Ba2 Rh12 Si7 (P-6, no. 174) / r²SCAN / width of hyperbolic range 0.00 eV / mean interband ε2 from 800 to 2500 nm 41
LaGa2Al4 (Cmmm) / r²SCAN / width of hyperbolic range 0.00 eV / mean interband ε2 from 800 to 2500 nm 64
Ni3 Se4 (R-3m, no. 166) / r2SCAN+rVV10 / width of hyperbolic range 0.00 eV / mean interband ε2 from 800 to 2500 nm 48
La1 Mg4 Pd1 (Pmma, no. 51) / r²SCAN / width of hyperbolic range 0.00 eV / mean interband ε2 from 800 to 2500 nm 42
Ca3Ag2Ga7 (R-3m) / r²SCAN / width of hyperbolic range 0.00 eV / mean interband ε2 from 800 to 2500 nm 44
Ga4 Rh1 Sc1 (Cmcm, no. 63) / r²SCAN / width of hyperbolic range 0.00 eV / mean interband ε2 from 800 to 2500 nm 40
HfCu2 (P6/mmm) / r²SCAN / width of hyperbolic range 0.00 eV / mean interband ε2 from 800 to 2500 nm 47
Al3 Au4 Mg1 Sr2 (P-4m2, no. 115) / r²SCAN / width of hyperbolic range 0.00 eV / mean interband ε2 from 800 to 2500 nm 42
Rh6 Si1 Sn3 Sr1 (P-6m2, no. 187) / r²SCAN / width of hyperbolic range 0.00 eV / mean interband ε2 from 800 to 2500 nm 37
Sc8P3OS4 (R-3m) / r²SCAN / width of hyperbolic range 0.00 eV / mean interband ε2 from 800 to 2500 nm 10
Mg5Zn3 (C2/m) / r²SCAN / width of hyperbolic range 0.00 eV / mean interband ε2 from 800 to 2500 nm 84
Ba1 Cd2 Mg6 (P4/mmm, no. 123) / r²SCAN / width of hyperbolic range 0.00 eV / mean interband ε2 from 800 to 2500 nm 46
KHgIn3 (I4mm) / r²SCAN / width of hyperbolic range 0.00 eV / mean interband ε2 from 800 to 2500 nm 22
Bi2 Ca1 In5 (Pbam, no. 55) / r2SCAN+rVV10 / width of hyperbolic range 0.00 eV / mean interband ε2 from 800 to 2500 nm 84
Y3InO (P4/nmm) / r²SCAN / width of hyperbolic range 0.00 eV / mean interband ε2 from 800 to 2500 nm 28
Ag1 Ba4 In2 (I4/mmm, no. 139) / r²SCAN / width of hyperbolic range 0.00 eV / mean interband ε2 from 800 to 2500 nm 25
Sr2MgCu2 (Immm) / r²SCAN / width of hyperbolic range 0.00 eV / mean interband ε2 from 800 to 2500 nm 35
Au1 Ge3 Pd4 Sr2 (P-4m2, no. 115) / r²SCAN / width of hyperbolic range 0.00 eV / mean interband ε2 from 800 to 2500 nm 34
Ag2 Ti1 (P4/nmm, no. 129) / r²SCAN / width of hyperbolic range 0.00 eV / mean interband ε2 from 800 to 2500 nm 35
Mg4 Ni1 Pt2 (R-3m, no. 166) / r²SCAN / width of hyperbolic range 0.00 eV / mean interband ε2 from 800 to 2500 nm 46
Ca2 Mg3 Zn1 (P6<sub>3</sub>/mmc, no. 194) / r²SCAN / width of hyperbolic range 0.00 eV / mean interband ε2 from 800 to 2500 nm 47
Ga2 Ni3 Pt1 Sc2 (P3m1, no. 156) / r²SCAN / width of hyperbolic range 0.00 eV / mean interband ε2 from 800 to 2500 nm 32
CaMnIn5 (P4/mmm) / r²SCAN / width of hyperbolic range 0.00 eV / mean interband ε2 from 800 to 2500 nm 47
C2 Sc3 Sn2 Ti1 (P3m1, no. 156) / r²SCAN / width of hyperbolic range 0.14 eV / mean interband ε2 from 800 to 2500 nm 24